Calculated properties

SiGe (F-43m) with Bi on 3.12% of the Si sites (7.3×10²⁰ cm⁻³), ordered alloy, periodic array of neutral dopants, at the undoped r2SCAN lattice, no spin-orbit coupling by HSE06 on r2SCAN geometries (remark: this method missed its lab check) → calculated ΔEg (undoped host, same electron density, jellium background) -0.026 eV, optical effective mass m*_opt of the dopant-free host with as many extra electrons and a uniform neutralizing background 0.358 m_e, unscreened ħω_p (undoped host, same electron count, jellium background) 1.68 eV
2H-stacked MoS2 (P63/mmc) in which niobium substitutes for 4.17% of the molybdenum atoms (impurity density 7.7×10²⁰ cm⁻³), neutral dopants periodically arranged in the layered bulk, cell fixed to the undoped r2SCAN+rVV10 one, spin-orbit interaction omitted by r2SCAN on r2SCAN+rVV10 geometries (remark: the same calculation in HSE06 missed its lab check) → calculated band gap change of the undoped host at the same hole concentration in a jellium background 0.009 eV, hole optical mass in the jellium-doped pure host at equal carrier density 0.861 m_e, unscreened plasmon energy of the undoped host at matched hole density in a homogeneous neutralizing background 1.11 eV
substitutionally doped 2H-WSe2 (P63/mmc, As on Se, site fraction 6.25%, N_As = 2.0×10²¹ cm⁻³), neutral dopants periodically arranged in the layered bulk, cell fixed to the undoped r2SCAN+rVV10 one, spin-orbit interaction omitted by TASK on r2SCAN+rVV10 geometries (remark: the same calculation in HSE06 missed its lab check) → calculated band gap change of the undoped host at the same hole concentration in a jellium background 0.008 eV
N-doped 3C-SiC (F-43m, 4.5×10²⁰ cm⁻³, 0.926% of C sites substituted), without spin-orbit coupling, periodic arrangement of neutral dopant atoms, undoped bulk r2SCAN cell dimensions by LAK on r2SCAN geometries (remark: the same calculation in HSE06 missed its lab check) → calculated ΔEg (undoped host, same electron density, jellium background) -0.015 eV, optical effective mass m*_opt of the dopant-free host with as many extra electrons and a uniform neutralizing background 0.336 m_e, unscreened ħω_p (undoped host, same electron count, jellium background) 1.36 eV
H-doped β-Ga2O3 (C2/m, 1.67% of O sites substituted, 9.5×10²⁰ cm⁻³), neutral dopants periodically arranged on Cs sites adjoining 3 Ga (including 1 tetrahedral), undoped lattice constants from r2SCAN, SOC omitted by HSE06 on r2SCAN geometries (remark: this method missed its lab check; another form is close in energy, and other methods may prefer it) → calculated ΔEg (undoped host, same electron density, jellium background) -0.108 eV, blue shift of the absorption edge of the undoped host at the same electron concentration in jellium 0.978 eV, optical effective mass m*_opt of the dopant-free host with as many extra electrons and a uniform neutralizing background 0.404 m_e, unscreened ħω_p (undoped host, same electron count, jellium background) 1.80 eV
F-43m GaAs containing 3.4×10²⁰ cm⁻³ of Cd_Ga defects (1.56% of Ga sites), without spin-orbit coupling, periodic arrangement of neutral dopant atoms, undoped bulk r2SCAN cell dimensions by TASK on r2SCAN geometries (remark: the same calculation in HSE06 missed its lab check) → calculated band gap change of the undoped host at the same hole concentration in a jellium background 0.004 eV, optical gap widening in a charged cell of the undoped host with as many holes and a uniform negative background 0.288 eV, hole optical mass in the jellium-doped pure host at equal carrier density 0.385 m_e, unscreened plasmon energy of the undoped host at matched hole density in a homogeneous neutralizing background 1.11 eV
SiGe (F-43m) with Bi on 1.56% of the Si sites (3.7×10²⁰ cm⁻³), ordered alloy, periodic array of neutral dopants, at the undoped r2SCAN lattice, no spin-orbit coupling by r2SCAN (remark: the same calculation in HSE06 missed its lab check) → calculated ΔEg (undoped host, same electron density, jellium background) -0.004 eV, optical effective mass m*_opt of the dopant-free host with as many extra electrons and a uniform neutralizing background 0.333 m_e, unscreened ħω_p (undoped host, same electron count, jellium background) 1.23 eV
heavily arsenic-doped 3C-SiC (F-43m, doping concentration 3.0×10²¹ cm⁻³, 6.25% C-site substitution), without spin-orbit coupling, periodic arrangement of neutral dopant atoms, undoped bulk r2SCAN cell dimensions by HSE06 on r2SCAN geometries (remark: this method missed its lab check) → calculated ΔEg (undoped host, same electron density, jellium background) -0.108 eV, optical effective mass m*_opt of the dopant-free host with as many extra electrons and a uniform neutralizing background 0.392 m_e, unscreened ħω_p (undoped host, same electron count, jellium background) 3.26 eV
F-43m InAs containing 6.6×10²⁰ cm⁻³ of Se_As defects (3.7% of As sites), without spin-orbit coupling, r2SCAN+rVV10 cell size and shape kept as before doping, periodically spaced neutral dopants by r2SCAN (remark: the same calculation in HSE06 missed its lab check) → calculated ΔEg (undoped host, same electron density, jellium background) -0.009 eV
ZnO:In (P6₃mc) with [In] = 5.9×10²⁰ cm⁻³ (1.39% of Zn sites), without spin-orbit coupling, periodic arrangement of neutral dopant atoms, undoped bulk r2SCAN cell dimensions by r2SCAN (remark: the same calculation in HSE06 missed its lab check) → calculated ΔEg (undoped host, same electron density, jellium background) -0.012 eV, blue shift of the absorption edge of the undoped host at the same electron concentration in jellium 0.947 eV, optical effective mass m*_opt of the dopant-free host with as many extra electrons and a uniform neutralizing background 0.395 m_e, unscreened ħω_p (undoped host, same electron count, jellium background) 1.43 eV
2H-MoTe2 (P63/mmc) with Ta on 12.5% of the Mo sites (1.6×10²¹ cm⁻³), bulk layered crystal, periodic array of neutral dopants, at the undoped r2SCAN+rVV10 lattice, no spin-orbit coupling by r2SCAN on r2SCAN+rVV10 geometries (remark: the same calculation in HSE06 missed its lab check) → calculated band gap change of the undoped host at the same hole concentration in a jellium background 0.011 eV
InGaZnO4:F (R3m) at a doping concentration of 7.7×10²⁰ cm⁻³ (1.56% of O replaced), crystal with Ga and Zn in separate layers, periodic array of neutral dopants, site beside 1 Ga and 3 Zn, at the undoped r2SCAN lattice, site symmetry 3m, no spin-orbit coupling by LAK on r2SCAN geometries (remark: the same calculation in HSE06 missed its lab check; another form is close in energy, and other methods may prefer it) → calculated ΔEg (undoped host, same electron density, jellium background) 0.010 eV, blue shift of the absorption edge of the undoped host at the same electron concentration in jellium 0.990 eV, optical effective mass m*_opt of the dopant-free host with as many extra electrons and a uniform neutralizing background 0.393 m_e, unscreened ħω_p (undoped host, same electron count, jellium background) 1.64 eV
β-Ga2O3 (C2/m) with I on 2.78% of the O sites (1.6×10²¹ cm⁻³), periodic array of neutral dopants, site beside 3 Ga (1 of them tetrahedral), at the undoped r2SCAN lattice, no spin-orbit coupling by r2SCAN (remark: the same calculation in HSE06 missed its lab check; forms that distort the whole host were lower) → calculated ΔEg (undoped host, same electron density, jellium background) -0.020 eV, blue shift of the absorption edge of the undoped host at the same electron concentration in jellium 1.356 eV, optical effective mass m*_opt of the dopant-free host with as many extra electrons and a uniform neutralizing background 0.483 m_e, unscreened ħω_p (undoped host, same electron count, jellium background) 2.13 eV
2H-MoSe2 (P63/mmc) with V on 12.5% of the Mo sites (2.0×10²¹ cm⁻³), bulk layered crystal, periodic array of neutral dopants, at the undoped r2SCAN+rVV10 lattice, no spin-orbit coupling by LAK on r2SCAN+rVV10 geometries (remark: the same calculation in HSE06 missed its lab check) → calculated band gap change of the undoped host at the same hole concentration in a jellium background 0.002 eV
Hf-doped InGaZnO4 (R3m, 11.1% of Zn sites substituted, 1.4×10²¹ cm⁻³), crystal with separate Ga and Zn layers, neutral dopants in a periodic supercell, undoped r2SCAN lattice parameters, without SOC by LAK on r2SCAN geometries (remark: the same calculation in HSE06 missed its lab check) → calculated ΔEg (undoped host, same electron density, jellium background) 0.033 eV, blue shift of the absorption edge of the undoped host at the same electron concentration in jellium 1.894 eV, optical effective mass m*_opt of the dopant-free host with as many extra electrons and a uniform neutralizing background 0.623 m_e, unscreened ħω_p (undoped host, same electron count, jellium background) 2.46 eV
Zr-substituted ZnO (P63mc, Zn-site dopant fraction 2.78%, dopant concentration 1.2×10²¹ cm⁻³), without spin-orbit coupling, periodic arrangement of neutral dopant atoms, undoped bulk r2SCAN cell dimensions by HSE06 on r2SCAN geometries (remark: this method missed its lab check) → calculated ΔEg (undoped host, same electron density, jellium background) -0.243 eV, blue shift of the absorption edge of the undoped host at the same electron concentration in jellium 1.733 eV, optical effective mass m*_opt of the dopant-free host with as many extra electrons and a uniform neutralizing background 0.514 m_e, unscreened ħω_p (undoped host, same electron count, jellium background) 2.51 eV
F-43m SiGe containing 2.2×10²⁰ cm⁻³ of In_Si defects (0.926% of Si sites), chemically ordered alloy, periodic neutral impurities, r2SCAN lattice of the undoped host, spin-orbit coupling neglected by r2SCAN (remark: the same calculation in HSE06 missed its lab check) → calculated band gap change of the undoped host at the same hole concentration in a jellium background 0.005 eV, hole optical mass in the jellium-doped pure host at equal carrier density 0.288 m_e, unscreened plasmon energy of the undoped host at matched hole density in a homogeneous neutralizing background 1.02 eV
ZnO (P63mc) with Hf on 1.39% of the Zn sites (5.9×10²⁰ cm⁻³), periodic array of neutral dopants, at the undoped r2SCAN lattice, no spin-orbit coupling by r2SCAN (remark: the same calculation in HSE06 missed its lab check) → calculated ΔEg (undoped host, same electron density, jellium background) -0.025 eV, blue shift of the absorption edge of the undoped host at the same electron concentration in jellium 1.335 eV, optical effective mass m*_opt of the dopant-free host with as many extra electrons and a uniform neutralizing background 0.469 m_e, unscreened ħω_p (undoped host, same electron count, jellium background) 1.86 eV
P63mc 4H-SiC with 0.781% substitution of Si by As (3.8×10²⁰ cm⁻³), ordered array of neutral impurities on quasi-cubic (k) sites, 4 nearest-neighbor C, pure host's r2SCAN lattice, local symmetry 3m, spin-orbit coupling neglected by TASK on r2SCAN geometries (remark: the same calculation in HSE06 missed its lab check; another form is close in energy, and other methods may prefer it) → calculated ΔEg (undoped host, same electron density, jellium background) -0.010 eV, optical effective mass m*_opt of the dopant-free host with as many extra electrons and a uniform neutralizing background 0.390 m_e, unscreened ħω_p (undoped host, same electron count, jellium background) 1.16 eV
1.3×10²¹ cm⁻³ P-doped SiC (polytype 4H, P63mc, C-site dopant fraction 2.78%), charge-neutral periodic doping, hexagonal site bonded to 4 silicon atoms, cell fixed to the undoped r2SCAN lattice, dopant site symmetry 3m, no spin-orbit interaction by TASK on r2SCAN geometries (remark: the same calculation in HSE06 missed its lab check; another form is close in energy, and other methods may prefer it) → calculated ΔEg (undoped host, same electron density, jellium background) -0.035 eV, optical effective mass m*_opt of the dopant-free host with as many extra electrons and a uniform neutralizing background 0.427 m_e, unscreened ħω_p (undoped host, same electron count, jellium background) 2.08 eV
H-doped SnO2 (P42/mnm, 1.56% of O sites substituted, 8.6×10²⁰ cm⁻³), without spin-orbit coupling, periodic arrangement of neutral dopant atoms, undoped bulk r2SCAN cell dimensions by TASK on r2SCAN geometries (remark: the same calculation in HSE06 missed its lab check) → calculated ΔEg (undoped host, same electron density, jellium background) -0.013 eV, blue shift of the absorption edge of the undoped host at the same electron concentration in jellium 1.193 eV, optical effective mass m*_opt of the dopant-free host with as many extra electrons and a uniform neutralizing background 0.387 m_e, unscreened ħω_p (undoped host, same electron count, jellium background) 1.75 eV
F-43m InAs containing 6.6×10²⁰ cm⁻³ of Cd_In defects (3.7% of In sites), without spin-orbit coupling, r2SCAN+rVV10 cell size and shape kept as before doping, periodically spaced neutral dopants by LAK on r2SCAN geometries (remark: the same calculation in HSE06 missed its lab check) → calculated band gap change of the undoped host at the same hole concentration in a jellium background 0.005 eV, optical gap widening in a charged cell of the undoped host with as many holes and a uniform negative background 0.387 eV, hole optical mass in the jellium-doped pure host at equal carrier density 0.497 m_e, unscreened plasmon energy of the undoped host at matched hole density in a homogeneous neutralizing background 1.35 eV
SiGe (F-43m) with Bi on 3.12% of the Ge sites (7.3×10²⁰ cm⁻³), ordered alloy, periodic array of neutral dopants, at the undoped r2SCAN lattice, no spin-orbit coupling by HSE06 on r2SCAN geometries (remark: this method missed its lab check) → calculated ΔEg (undoped host, same electron density, jellium background) -0.026 eV, optical effective mass m*_opt of the dopant-free host with as many extra electrons and a uniform neutralizing background 0.358 m_e, unscreened ħω_p (undoped host, same electron count, jellium background) 1.68 eV
β-Ga2O3 (C2/m) with H on 2.78% of the O sites (1.6×10²¹ cm⁻³), periodic array of neutral dopants, site beside 3 Ga (1 of them tetrahedral), at the undoped r2SCAN lattice, site symmetry m, no spin-orbit coupling by HSE06 on r2SCAN geometries (remark: this method missed its lab check; another form is close in energy, and other methods may prefer it) → calculated ΔEg (undoped host, same electron density, jellium background) -0.168 eV, blue shift of the absorption edge of the undoped host at the same electron concentration in jellium 1.290 eV, optical effective mass m*_opt of the dopant-free host with as many extra electrons and a uniform neutralizing background 0.450 m_e, unscreened ħω_p (undoped host, same electron count, jellium background) 2.20 eV